Calculated properties

According to ωB97M-V/C-PCM//B3LYP-D4 with no outer waters and a literature proton hydration energy, the aqueous equilibrium [Sr(NH2OH)(H2O)7]²⁺ ⇌ [Sr(NH2OH)(OH)(H2O)6]⁺ + H⁺ (ligand, in any protonation state: hydroxylamine) (remark: the same calculation in ωB97M-V/SMD missed its lab check) has a −log₁₀ K_a (T = 25 °C) of 11.6. According to r²SCAN on r²SCAN+rVV10 geometries, a C atom (bonded to H, 2 C and Mg; one of 6 alike) of intact adsorbed MgCp2 on amorphous SiO2 with a surface OH density of 4.1 nm⁻² (adsorbed at an areal density of 0.69/nm²) (remark: one small patch, and a learned potential made the glass; the surface is metastable, as it has a lower form; partly dissociated, with a bond stretched by over 18%) has a ground-state q_Bader(C) of -0.16 e and a range of initial-state C 1s core-level shifts among like atoms (max − min) of 0.23 eV. At the HISS + one-dimensional multiphonon theory with HSE06 coupling level, an aluminum substitutional on titanium in rutile (titanium dioxide) (total magnetic moment 2 μB for q = +1 and 1 μB for q = 0) (remark: depends on the cell's size; the host also self-traps holes; from an extrapolated curve; such values missed their lab check badly, and real capture can be far faster) shows a direct multiphonon hole capture cross-section at 300 K, charge state 0 of 1.7e-15 cm². According to r²SCAN, an In atom (bonded to 5 O; to 6 O without the defect; 2.28 Å from the defect) at an O vacancy (charge 0; the missing O was bonded to 4 In; nearest metals In at 1.8 Å, In at 2.1 Å, In at 2.3 Å, In at 2.7 Å and Ga at 3.7 Å) in a-InGaO (In:Ga = 2:1) (remark: such values missed their lab check, which had only other elements; a learned potential made the glass) has a ¹¹⁵In quadrupolar coupling constant C_Q of 183 MHz and an asymmetry parameter of the nuclear quadrupole interaction of 0.72. At the r²SCAN+rVV10 level, a slab of hexagonal wurtzite ZnO(0001) in contact on both sides with the (0001) surface of short-circuited cobalt electrodes (8 cation planes thick, hcp Co strained to fit the film, abrupt single-domain model, planes counted from the interface that the polarization points away from) (remark: not checked against measurements; an electrode reconstructed) shows a layer-averaged cation Bader charge (cation layer 7) of 1.26 e and a layer-averaged cation Bader charge (cation layer 8) of 1.01 e. According to r²SCAN, V_O defect in the interface region of GeO2 on Ge(001) (5.1 Å into the amorphous GeO2 from interface 2, total charge 0, reaction: Ge-Ge + a free H atom → Ge• + H-Ge, or a bridge of H) (remark: one path at one site in one model; the start was held apart, and is no minimum; a doubtful saddle; may include a change elsewhere in the stack; no saddle lies above both ends; only H's modes are counted; not checked against measurements) has a change in forward barrier height due to zero-point energy, for hydrogen of 0.000 eV, a ΔE_ZPE‡ (forward, D) of 0.000 eV, a change in reverse barrier height due to zero-point energy, H case of -0.185 eV, a zero-point energy correction to the reverse barrier for deuterium of -0.131 eV, a zero-point energy of the products minus that of the reactants, with hydrogen of 0.185 eV and a ZPE(final state) − ZPE(initial state), D isotope of 0.131 eV. According to r²SCAN+rVV10, an isolated Mn adatom on Au(111) under 1.5% biaxial compressive strain has an energy change on swapping places with a surface atom of -0.527 eV. At the G0W0@ωB97X-D3(BJ)//ωB97X-D3(BJ) level, gaseous ZnEt2(py) (name: diethyl(pyridine)zinc) (remark: not checked against measurements) shows a binding energy of occupied level 8 counted down from the HOMO, degenerate levels counted once of 12.0 eV, a binding energy of occupied level 9 counted down from the HOMO, degenerate levels counted once of 13.5 eV, a binding energy of occupied level 10 counted down from the HOMO, degenerate levels counted once of 13.6 eV, a binding energy of occupied level 11 counted down from the HOMO, degenerate levels counted once of 13.7 eV, a binding energy of occupied level 12 counted down from the HOMO, degenerate levels counted once of 14.1 eV and a binding energy of occupied level 13 counted down from the HOMO, degenerate levels counted once of 14.1 eV. At the RPBE level, cluster of 3 Ta atoms on Rh(111) (lowest-energy structure found, unreacted with the surface) (remark: the same calculation in r2SCAN+rVV10 missed its lab check) shows a cluster binding energy per atom vs. separated adatoms on the surface (positive = bound) of -0.28 eV, a dissociation energy for loss of one atom as an isolated adatom of -0.46 eV, a per-atom energy with the bulk metal as zero of 0.49 eV and an energy released per atom on forming the adsorbed cluster from free gas-phase atoms (positive if exothermic) of 6.98 eV. At the LDA level, a bilayer of GaSe-type GaInS2 (S-In-Ga-S from the bottom) on GaSe in AbbA CbbC stacking (site letters run upward, cations lowercase and anions uppercase, layers constrained to equal in-plane lattice constants) (remark: not checked against measurements) shows an energy relative to AbbA BaaB stacking of 3.04 meV per unit cell, a vertical distance between the nearest atomic planes of adjacent layers of 2.961 angstrom, an electrostatic potential difference (vacuum above minus vacuum below) of 287.7 mV, an interlayer shear mode frequency in the rigid-layer approximation of 14.9 cm-1 and a rigid-layer compressional mode frequency of 25.0 cm-1. According to HSE06 ΔSCF on r²SCAN geometries, an O atom (neighbours Ga at 1.86 Å (which has 4 O), In at 2.07 Å (6 O), In at 2.09 Å (5 O)) in amorphous oxide with a metal composition of In:Ga:Zn = 1:1:2 (sample 8, generated by quenching, no defect introduced) (remark: not checked against measurements; a learned potential made the glass) has an O 1s XPS binding energy shift vs. the mean over O atoms in the defect-free film of 0.24 eV. According to r²SCAN on HSE06 geometries, a gold substitutional on silicon in 4H-silicon carbide (space group P63mc) (4H polytype, charge -1, spin 1, on the hexagonal site of Si, about Cs symmetry, nucleus: C with 4 Si at 1.87 to 1.89 Å, 4.78 Å from the atom with the most spin, mean of 2 alike) (remark: the ground state is unsure; in a test radical the isotropic part was over 25% off the all-electron value) has a ¹³C isotropic hyperfine parameter a_iso of 9.76 MHz and a ¹³C anisotropic hyperfine parameter b (A∥ = a + 2b) of 1.81 MHz. At the optB86b-vdW on r²SCAN geometries level, tin diffusing by the vacancy mechanism in rhodium aluminide (space group Pm-3m) (Sn_Rh + V_Rh start, lowest-energy pair with Sn on the Al site, rich limits from the elemental phases or spontaneous vacancy formation, competing phases ignored) (remark: the same calculation in r2SCAN missed its lab check; may not be converged with the cell's size; an upper bound; diffusion in real samples may be far faster) shows a Q with thermal equilibrium vacancies (Rh-rich limit) of 4.60 eV and a Q with thermal equilibrium vacancies (Al-rich limit) of 2.87 eV. According to RPBE//r²SCAN+rVV10, the reaction SrBr2* → Sr vacancy + SrBr2(g) at a top Sr atom (originally bonded to 7 F) on SrF2 (111) (surface unit cell of 1.29 nm²) (remark: not checked against measurements; a state may be metastable) has a ΔE_des of the etch product of 4.41 eV. At the optB88-vdW//rev-vdW-DF2 level, the surface step Si3H8* + F* → SiH3SiH2SiH2* + HF* on the Si-terminated (112) surface of tetragonal WSi2 with 14.5 pre-adsorbed F per nm² (1.24 nm² surface supercell) (remark: the same calculation in rev-vdW-DF2 missed its lab check on clean surfaces' barriers; the surface itself rearranges; the layer rearranges into a lower form than its reference; the layer rearranges into a higher form than its reference, and a lower one may exist; the layer has a lower arrangement that the search missed; may include a further rebuilding of the surface) shows an activation energy of the reverse reaction from the separately adsorbed products of 1.82 eV. At the PW6B95-D3(BJ)//ωB97X-D3(BJ) level, the gas-phase protolysis SiH(N(CH3)2)3 + CH3SH → SiH(N(CH3)2)2(SCH3) + HN(CH3)2 (remark: the same calculation in ωB97M-V missed its lab check on activation energies; part of the path wasn't followed, so the barrier may be higher) shows an enthalpy of activation at 298 K (singlet pathway, from separated reactants) of 64.0 kJ/mol. According to r²SCAN+rVV10, a surface Zn atom (bonded to 3 O, and to N of the adsorbate; 0.3 Å above the adsorbate-free surface's top heavy atom) beside the adsorbed product of the step SiH3* → SiH2* + H* (earlier: SiH3(NiPr2) dissociates at its bond to NiPr2) on bare wurtzite ZnO(10-10) surface (adsorbed at an areal density of 0.75/nm²) (remark: the product may have lower forms) has a shortest Zn–O bond of 1.98 angstrom, a longest Zn–O bond of 2.17 angstrom and a Zn(surface)-N(adsorbate) bond distance of 2.11 angstrom. At the DD-r²SCAN level, a sodium substitutional on calcium complexed with a sodium substitutional on calcium in calcium fluoride (space group Fm-3m) (lowest-energy configuration for each charge state) (remark: the spin is unsure; the supercell may bias an open shell's anisotropy; not checked against measurements) shows a minimum principal component of the elastic dipole tensor for q = 0 (positive = expansive) of -1.5 eV, a median of the three elastic dipole tensor eigenvalues for the defect with charge 0 (positive when the crystal tends to expand) of 2.7 eV and an elastic dipole tensor, max. principal value (q = 0, > 0 for expansion) of 5.6 eV. At the ωB97M-V/SMD//B3LYP-D4 level, water attack facilitated by H3PO4(aq) on the SiN_x model cluster Si(NHSiH3)F2-NHSiH3 with rupture of the Si–N bond (1 M etchant, 3 more waters treated explicitly, associative channel) (remark: this method missed its lab check) shows a Gibbs free energy at 25 °C of adduct intermediate Int1 referenced to the infinitely separated reactants of 23.7 kJ/mol. According to r²SCAN, a freestanding [100]-oriented nanowire, 0.56 nm in diameter, of titanium aluminide (space group P4/mmm) (hkl referred to the four-atom cell, 6 atoms/period (Al3Ti3)) (remark: this method missed its lab check on elements' work functions; magnetic here, unlike the bulk, perhaps spuriously) has a Φ of 3.67 eV. At the r²SCAN level, a Si vacancy near the interface of SiO2 on Si(111) (7.8 Å into the Si from interface 2, at a site bonded to 4 Si) (remark: one site in one model; a nearby site is lower; a lower state of another sort isn't counted; the same calculation in HSE06 missed its lab check) shows a Hubbard U of the defect level, U_eff, with q = +1 as the middle charge state of 0.17 eV, a Hubbard U of the defect level, U_eff, with q = 0 as the middle charge state of 0.68 eV, a Hubbard U of the defect level, U_eff, with q = -1 as the middle charge state of 0.18 eV and a Hubbard U of the defect level, U_eff, with q = -2 as the middle charge state of 0.66 eV. At the RPBE level, a stepped Al(100) surface with a single Pt adatom at a close-packed step shows an adatom energy at the step bottom relative to the terrace of -1.896 eV. At the r²SCAN level, a phosphorus substitutional on oxygen in ordered Mg0.5Zn0.5O (space group Pmc21) (ordered alloy structure, 2a position with a local environment of 2 Mg and 2 Zn, site–neighbour distances averaging 1.98 Å) shows a d_min(P–O), q = +7 of 1.53 angstrom, a magnitude of the P displacement from its lattice site for defect charge +7 of 1.72 angstrom, a d_min(P–O), q = +5 of 1.62 angstrom, a magnitude of the P displacement from its lattice site for defect charge +5 of 1.58 angstrom, a d_min(P–O), q = +3 of 1.66 angstrom and a magnitude of the P displacement from its lattice site for defect charge +3 of 1.49 angstrom. According to ωB97X-D3(BJ), the gas-phase silylation Ni(CH2CHCH2)Cp + Si2Cl6 → Ni(SiCl3)Cp + SiCl3CH2CHCH2 (remark: a ground state's spin is unsure) has a r(Ni–Si) for the bond formed in the first product of 2.29 angstrom, a MBO of the newly formed Ni–Si bond in product 1 of 0.92 and a Ni Hirshfeld charge (first product) of 0.21 e. According to r²SCAN, a tin substitutional on gallium complexed with a boron substitutional on gallium in ZB gallium arsenide (charge +1, atom: Sn with 4 As at 2.59 to 2.63 Å, part of the defect) has a Sn Bader charge q (ground state) of 0.80 e. According to r²SCAN+rVV10, one H2O molecule in amorphous TiSi2O6 network (most stable site in a single supercell, center 2.32 Å from the nearest unperturbed host atom, shortest guest–host distance d(H–O) = 1.58 Å, static) (remark: a learned potential made the glass) has a 7th largest harmonic wavenumber of the guest species with the host immobilized of 440 cm-1, a 8th largest harmonic wavenumber of the guest species with the host immobilized of 310 cm-1 and a 9th largest harmonic wavenumber of the guest species with the host immobilized of 200 cm-1. According to r²SCAN, indium arsenide (space group F-43m) (uniaxial strain ε_zz, z ⊥ (100), ε_xx = ε_yy = ε_xy = 0) has a length of the most stretched In–As bond at 33% tensile strain of 2.965 angstrom, a length of the most stretched In–As bond at 36% tensile strain of 2.997 angstrom, a length of the most stretched In–As bond at 39% tensile strain of 3.029 angstrom, a length of the most stretched In–As bond at 42% tensile strain of 3.061 angstrom and a length of the most stretched In–As bond at 45% tensile strain of 3.094 angstrom. According to r²SCAN, the recoil ejection of Cu from the surface of clean Cu(100) surface after addition of 7.9 Cl/nm² (Cu launched straight out along the surface normal, 8×Cu-Cu + 2×Cu-Cl bonds, 1.66 Å under the highest atom, A = 1.01 nm², T = 0 K) (remark: this method missed its lab check on differences between elements' cohesive energies) has an unrelaxed binding energy of Cu (cost of removal as a neutral atom, all atoms fixed) of 4.24 eV. According to transition-state theory on ωB97M-V//r²SCAN+rVV10, the ligand transfer F* + SiCl2(CH3)2 → Cl* + SiFCl(CH3)2, which hands Cl to a top Hf atom (originally bonded to 6 F) on HfOF2 in amorphous form (surface unit cell of 1.39 nm²) (remark: r2SCAN+rVV10 missed its lab check on barriers; one site of one small amorphous model; the barrier may be largely the molecule's release from another site) has a log10 of the pseudo-first-order rate constant in s⁻¹ per free site, from the gas at 1 Torr and 150 °C of -2.1, a log10 of the pseudo-first-order rate constant in s⁻¹ per free site, from the gas at 1 Torr and 250 °C of -1.7, a log10 of the pseudo-first-order rate constant in s⁻¹ per free site, from the gas at 1 Torr and 350 °C of -1.4, a log10 of the first-order rate constant in s⁻¹ for reaction of the adsorbed reactant at 150 °C of 0.1, a log10 of the first-order rate constant in s⁻¹ for reaction of the adsorbed reactant at 250 °C of 2.3 and a log10 of the first-order rate constant in s⁻¹ for reaction of the adsorbed reactant at 350 °C of 3.8. According to LAK on r²SCAN geometries, an In atom (neighbours O at 2.05, 2.06, 2.12, 2.22 and 2.22 Å; nearest metal Zn at 3.11 Å; 2.44 Å from the defect) at an O vacancy with one H 2.8 Å away (charge 0; as H on metal; the missing O was bonded to 2 In and 1 Ga; the metals nearest to the vacant site are Ga at 1.8 Å, Ga at 2.3 Å, In at 2.4 Å, Zn at 2.5 Å and In at 2.9 Å) in amorphous oxide with a metal composition of In:Ga:Zn = 4:2:3 (remark: not checked against measurements; a learned potential made the glass; it may ionize in a larger cell; the isotropic part lacks core polarization; this form is never the stable one in HSE06) has an isotropic hyperfine parameter a for In-115 of -46.4 MHz, an A_min(¹¹⁵In) (hyperfine principal value of smallest magnitude) of -43.2 MHz, an A_mid(¹¹⁵In) (hyperfine principal value of intermediate magnitude) of -47.0 MHz and a strongest principal hyperfine coupling to the indium-115 nucleus of -48.9 MHz. At the LAK on r²SCAN geometries level, a Zn atom (with a share of the trapped electrons; neighbours O at 1.92 and 2.06 Å; nearest metal Zn at 2.54 Å; 2.66 Å from the defect) at an O vacancy holding one H (charge -1; as H on metal; the missing O was bonded to 1 In and 3 Zn; nearest metals Zn at 2.2 Å, Zn at 2.2 Å, Zn at 2.2 Å, In at 2.3 Å and Zn at 2.7 Å) in a-InZnO (In:Zn = 1:1) (remark: such values missed their lab check; a learned potential made the glass; it may ionize in a larger cell; metals trap two of the electrons, and in HSE06 such forms are almost never as stable as charge +1) shows a ⁶⁷Zn quadrupole coupling constant (C_Q) of 43.0 MHz and an asymmetry parameter of the nuclear quadrupole interaction of 0.47. According to HSE06, the oxygen vacancy complexed with a fluorine substitutional on oxygen in alpha-quartz germania (charge 0, spin 1/2, about C1 symmetry, nucleus: F with 1 Ge at 1.73 Å, part of the defect, 3.17 Å from the atom with the most spin) (remark: this charge is never the stable one) has a net spin within the atom's Voronoi cell of 0.008 electrons and a spin-up minus spin-down p occupation in the atom's PAW sphere of 0.001 electrons.